Computed values

| Compound | Space group | Case | Functional | Remark | Result |
|---|---|---|---|---|---|
| GaAl2P3(010) surface | Imm2 | thickness t = 11.7 Å | LDA | - | surface energy 1.12 J/m² |
| antifluorite diberyllium carbide | - | - | WC | - | computed widest gap near the Fermi level 1.112 eV; computed gap between filled and empty levels 1.112 eV |
| RhCu2Ag | P2/m | - | LDA | doubtful: it includes the strain energy of another functional's geometry | formation energy 0.18 eV per atom |
| TaSiC2 | R3m | As at the C position (next to 3 Si and 1 Ta), 1-in-14 replacement | PBEsol | - | lattice constant a 3.226 Å; lattice constant c 16.84 Å; mean distance from the doped site to its 4 nearest neighbours 2.374 Å; change in volume per atom 3.947 % |